Simulation summary

compound	symmetry	case	functional	remark	result	experimental value
KCuFe₂Se₄·H₂O	No. 76	-	HSE06	-	calculated min. direct gap 1.87 eV	-
RuIrTaSe6	Cm	-	r2SCAN+rVV10	-	average volume per atom 20.4 Å^3/atom	-
La₂TiAu₄O₂	No. 63	-	r2SCAN	-	E_f -1.72 eV atom⁻¹	-
KMnMoO4F	C2/c	-	r2SCAN	not an altermagnet	transport spin polarization for the optimal current direction 0.00 %; maximum altermagnetic splitting ΔE_max 0.00 eV; mean altermagnetic spin-splitting energy ⟨ΔE⟩ 0.000 eV	-
FeCuAsI	No. 12	-	r2SCAN+rVV10	-	crystal density 6.50 g/cc; energy relative to competing phases 95 meV per atom; cohesion energy 3.49 eV atom⁻¹; Fermi-level density of states 0.26 per eV per atom	-
molybdenum mononitride (MoN)	No. 62	ISPIN = 1	r2SCAN	-	E_f -0.52 eV atom⁻¹	MoN (phase not stated): formation enthalpy -17 kcal/mol
BaMn₃Se₄	No. 62	-	r2SCAN	-	largest atomic magnetic moment 4.29 Bohr magnetons; spontaneous magnetization 0.00 T; ferromagnetic stabilization energy relative to the lowest competing magnetic order -92 meV per magnetic atom	-
Nb6Si	C2/m	-	r2SCAN	-	average volume per atom 17.6 Å^3/atom	-
Nb₂Se₃	No. 182	-	r2SCAN	-	crystal density 6.65 g/cc; energy relative to competing phases 5 meV per atom; cohesion energy 5.12 eV atom⁻¹	Nb2Se3 (Mo2S3 type, P21/m): density 7.012 g/cm³ (X-ray density, X-ray diffraction)
CaNiMoO₆	No. 149	-	r2SCAN+U	-	E_f -1.88 eV atom⁻¹	-
NiGeF₇	No. 87	-	r2SCAN+U+rVV10	the magnetic order is undecided	largest atomic magnetic moment 1.16 Bohr magnetons; spontaneous magnetization 0.11 T; Fermi-level spin polarization magnitude 100 %; ferromagnetic stabilization energy relative to the lowest competing magnetic order 0.1 meV per magnetic atom	-
W₃O₈	No. 13	-	r2SCAN+U	-	calculated energy band gap 1.53 eV	-
Ca7Ru2O12	R32	-	r2SCAN	-	crystal density 4.10 g/cc; energy relative to competing phases 6 meV per atom; cohesion energy 5.52 eV atom⁻¹	-
Ba₄CoFeN₄	No. 11	-	r2SCAN	-	average volume per atom 22.4 Å^3/atom	-
Co₂PdZn₂	No. 139	-	r2SCAN	the magnetic order is undecided	largest atomic magnetic moment 1.92 Bohr magnetons; spontaneous magnetization 0.65 T; Fermi-level spin polarization magnitude 36 %; ferromagnetic stabilization energy relative to the lowest competing magnetic order 4 meV per magnetic atom	-
AlNb₃O₆	No. 2	-	r2SCAN	-	E_f -2.61 eV atom⁻¹	-
CuMoO3	R-3c	-	r2SCAN+U	-	crystal density 6.42 g/cc; energy relative to competing phases 101 meV per atom; Fermi-level density of states 0.27 per eV per atom	-
zinc selenogallate (ZnGa₂Se₄)	No. 11	-	r2SCAN+rVV10	-	net magnetic moment μ 0.00 μB/atom	-
V3NiSb5	P-3m1	-	r2SCAN+rVV10	-	E_f 0.04 eV atom⁻¹	-
LiFe2Ga4	I4/mmm	-	r2SCAN	-	average volume per atom 14.3 Å^3/atom	-
TiCoNi2Sb4	P3m1	-	r2SCAN+rVV10	-	E_f -0.24 eV atom⁻¹	-
MgCdO₂	No. 166	-	HSE06	-	calculated min. direct gap 3.42 eV	-
Cu₃MnGa₂Se₆	No. 43	-	r2SCAN	-	average volume per atom 22.0 Å^3/atom	-
Sr₈Fe₃Ga₄CrP₄O₁₂	No. 111	-	r2SCAN	-	average volume per atom 14.9 Å^3/atom	-